r2SCAN ΔSCF on r2SCAN+rVV10 geometries run on hydroxylated α-Al2O3(0001), with 15.3 bridging OH per nm², C atom (in C2H7OSi; bonded to 3 H and Si; one of 2 alike) of the adsorbed product of the step O-SiMe2(NMe2)* + H2O → O-SiMe2(OH)* + HNMe2 (earlier: SiMe2(NMe2)2 binds at O-H and loses NMe2 as HNMe2), coverage 0.73 per nm² (remark: not checked against measurements; the product may have lower forms) finished: core-level C 1s binding-energy shift (relative to C bonded to 3 H and Si in gaseous SiMe2(NMe2)2) = -1.14 eV, initial-state part of the C 1s shift (relative to C bonded to 3 H and Si in gaseous SiMe2(NMe2)2) = -0.42 eV, final-state (screening) part of the C 1s shift (relative to C bonded to 3 H and Si in gaseous SiMe2(NMe2)2) = -0.72 eV
PBE0-D3(BJ) run on gaseous Be(OEt)2 finished: Be-O distance (centre to ligand) = 1.413 Å, intrinsic atomic orbital charge on the central Be = 1.66 e, Bader charge on the central Be = 1.72 e
RPBE on rescaled rev-vdW-DF2 geometries run on substitutional Zn impurity at a lattice site 4.7 Å beneath the (111) surface of Al (remark: the same calculation in rev-vdW-DF2 missed its lab check on pure metals) finished: substitution energy (Zn taken from solid Zn, Al returned to solid Al) = 0.11 eV
r2SCAN-D4/SMD//B3LYP-D4 with no outer waters run on aqueous conversion of [ZrF(H2O)7]³⁺ (dodecahedral, singlet) to [ZrF(H2O)6]³⁺ (capped octahedral, singlet), balanced by liquid water (remark: not checked against measurements) finished: standard Gibbs energy change at 25 °C = 11.4 kJ/mol
rev-vdW-DF2//r2SCAN+rVV10 run on otherwise H-covered Si(110), reaction SiH2Cl2(g) → SiHCl2* + H* (dissociative adsorption) at two bonded surface atoms (bare Si and bare Si), 1.25 nm² cell (remark: r2SCAN+rVV10 missed its lab check on barriers) finished: activation barrier (from the adsorbed state) = 0.35 eV, transition-state energy (relative to the separated reactants) = -0.04 eV, reverse barrier = 2.20 eV, overall barrier (largest rise from any state to a later one) = 0.35 eV
RPBE//rev-vdW-DF2 run on CCHCHC* → CHCHC* + C* on Rh(111) finished: activation barrier from the adsorbed reactant = 1.58 eV
r2SCAN run on amorphous Ga-Zn oxide (Ga:Zn = 1:2), Zn atom (bonded to 4 O at 1.85 to 2.27 Å), defect-free, quenched sample 1 (remark: such values missed their lab check; a learned potential made the glass) finished: quadrupole coupling C_Q of ⁶⁷Zn = -35.0 MHz, field-gradient asymmetry η = 0.50
transition-state theory on optB88-vdW//r2SCAN+rVV10 run on bare TiN(100) surface, reaction RuO4 → RuO4* (between the inhibitors) at a full inhibitor layer of acetylacetone (enol) (bound by Hacac → C5H7O2* + ½ H2; 3.4 per nm²), 1.78 nm² cell, gas at 10 Pa (remark: not checked against measurements; each molecule is taken to wait as the bound ion; from a constrained structure, not a true saddle; its electronic state is in doubt; other bonds change too; the adsorbed precursor is ionized, so this holds only at about one per cell; the top may be a constrained point on the way into the layer; with estimated vibrations) finished: log10 of the net rate per site in s⁻¹, ignoring competing reactions (150 °C) = -0.6, log10 of the net rate per site in s⁻¹, ignoring competing reactions (250 °C) = 1.8, log10 of the net rate per site in s⁻¹, ignoring competing reactions (350 °C) = 3.3